DFT results

[PET-OMAD-S (machine-learned potential)] HfNb2Mo (space group #123): shear modulus (Hill average) = 43.14 GPa, Young's modulus (Hill average) = 117.5 GPa, elastic constant C11 = 241.4 GPa, elastic constant C12 = 107.3 GPa, elastic constant C13 = 95.51 GPa, elastic constant C33 = 204.0 GPa
[rVV10+SOC] CsY2TlS4 (space group #187): shear modulus (Hill average) = 25.91 GPa, Young's modulus (Hill average) = 65.82 GPa, elastic constant C11 = 82.49 GPa, elastic constant C12 = 29.78 GPa, elastic constant C13 = 29.44 GPa
[PET-OMat-S (machine-learned potential)] Sr2Ag8ZnHg (space group #187): shear modulus (Hill average) = 18.76 GPa, Young's modulus (Hill average) = 50.65 GPa, elastic constant C11 = 75.74 GPa, elastic constant C12 = 38.90 GPa, elastic constant C13 = 46.71 GPa, elastic constant C33 = 98.76 GPa
[MACE-MPA-0+D3(BJ) (machine-learned potential)] LiSr2AgO4 (space group #123): shear modulus (Hill average) = 49.78 GPa, Young's modulus (Hill average) = 125.3 GPa, elastic constant C11 = 216.4 GPa, elastic constant C12 = 47.12 GPa, elastic constant C13 = 26.07 GPa, elastic constant C33 = 158.7 GPa